Computed values

| Compound | Symmetry | Case | Functional | Remark | Result | measured |
|---|---|---|---|---|---|---|
| (112̄0) cinnabar HgTe surface | - | - | r²SCAN+rVV10 | - | specific surface energy 0.35 J/m^2 | - |
| Cu2 Mg1 S1 Se3 Si1 | Pmn2₁ | - | HSE06 hybrid DFT | - | theoretical energy band gap 2.46 eV | - |
| BaBi2Ru8O24 | R-3 | - | r²SCAN+rVV10 | - | interlayer slip barrier per unit area 2.17 meV/Å² | - |
| Mg4As2Te | R-3m | - | r2SCAN meta-GGA | - | net magnetization 0.00 μB per atom | - |
| Na2 Ni1 O4 Zn1 | P2/m | - | HSE06 hybrid DFT | - | theoretical energy band gap 1.10 eV | - |
| Ni2V2O7 | P21/c | (010) surface | r²SCAN+U | - | specific surface energy 0.72 J/m^2 | - |
| 2H-AuAlO2 | P63/mmc | - | r²SCAN+rVV10 | - | net magnetization 0.00 μB per atom | - |
| Ca3 O4 Sr1 | Pm3̄m | - | r2SCAN meta-GGA | - | ΔHf -3.11 eV atom⁻¹ | - |
| Ag1 As4 C12 F31 N12 | P1 | - | HSE06+D3 | - | theoretical energy band gap 3.15 eV | - |
| F1 H1 O1 Zn1 | Pnma | - | r²SCAN+rVV10 | - | shear elastic modulus 35 GPa; elastic modulus (E) 92 GPa | - |
| Mn6Ge2B | Fm-3m | - | r2SCAN meta-GGA | - | volumetric mass density 6.61 g/cm³; cohesion energy 3.80 eV atom⁻¹; total DOS at the Fermi energy 0.563 per eV per atom | - |
| EuB2O4 | Pccn | - | r2SCAN meta-GGA | or more | highest hole effective mass in any crystal direction 50 m_0; magnitude of the exchange splitting of the valence band edge 3 eV | - |
| o-P₂O₅ | - | - | GW (G0W0 from r²SCAN) | - | theoretical energy band gap 9.77 eV | P2O5 (amorphous): optical gap 8.6 eV (UV absorption edge) |
| CaNi2O4 | Fddd | (113) surface | r2SCAN meta-GGA | - | IP 5.21 eV | - |
| As1 Ge1 Ni4 | P2₁/m | - | r2SCAN meta-GGA | - | atomic volume 12.1 Å³/atom | - |
| Li4CuGaSe4 | P21/m | - | r2SCAN meta-GGA | - | shear elastic modulus 19 GPa; elastic modulus (E) 48 GPa | - |
| CrRe3N2 | Amm2 | compare: mixture | RPBE | - | RPBE equilibrium volume 11.62 Å³/atom; RPBE formation energy -0.061 eV atom⁻¹; largest atomic magnetic moment calculated with the RPBE functional 2.36 μ_B | - |
| CsCa3SiAs | P-421m | - | r2SCAN meta-GGA | - | crystal elongation from the Wulff construction 1; flatness of the equilibrium crystal shape 4.04; Wulff area fraction of the main facet family 61 %; weighted surface energy γ̄ (Wulff shape) 0.30 J/m^2; formation energy E_f of 5 nm NPs -0.643 eV atom⁻¹ | - |
| Be1 H2 Si1 Sr2 | P6₃/mmc | - | r²SCAN+rVV10 | - | atomic volume 18.9 Å³/atom | - |
| half-Heusler TaFeSb | F4̄3m | - | HSE06 hybrid DFT | - | theoretical smallest direct gap 2.42 eV | - |
| wurtzite BP | - | - | r²SCAN+rVV10 | - | volumetric mass density 2.98 g/cm³; signed distance to the hull of all other phases (positive above) 14 meV atom⁻¹; cohesion energy 5.41 eV atom⁻¹ | BP (F-43m): cohesive energy 5.04 eV per atom (heats of formation); BP (cubic, F-43m): density 2.9 g/cm³ (298 K) |
| Al1 C1 N1 W1 | P6₃mc | - | r2SCAN meta-GGA | - | r2SCAN-calculated ε_inf 12.82 | - |
| In1 Sb3 Se6 | P2₁/m | - | HSE06 hybrid DFT | - | theoretical energy band gap 0.64 eV | - |
| Al2 C1 Ni6 | Fm3̄m | - | r2SCAN meta-GGA | - | shear elastic modulus 62 GPa; elastic modulus (E) 170 GPa | - |
| Mo1 N3 Th2 | Immm | - | r2SCAN meta-GGA | - | ΔHf -1.44 eV atom⁻¹ | - |
| Na4CuCl5 | C2/m | - | r2SCAN meta-GGA | - | atomic volume 22.4 Å³/atom | - |
| (101̄1) Ge2 Rh3 surface | P3̄m1 | - | r2SCAN meta-GGA | - | E_vac − EF 4.74 eV | - |
| Y7N3Te6 | P-31m | - | r²SCAN+rVV10 | - | net magnetization 0.00 μB per atom | - |
| V12Re3Tc | Cmmm | - | r2SCAN meta-GGA | - | atomic volume 13.5 Å³/atom | - |
| La3 Li1 O12 Sb2 Sr1 Zn1 | R3 | - | HSE06 hybrid DFT | - | theoretical energy band gap 5.10 eV | - |
| Pd1 Se1 Si1 | P2₁3 | - | r²SCAN+rVV10 | - | volumetric mass density 6.70 g/cm³; cohesion energy 4.42 eV atom⁻¹ | - |
| LiMg4SbTe3 | R3m | - | r²SCAN+rVV10 | - | shear elastic modulus 16 GPa; elastic modulus (E) 42 GPa | - |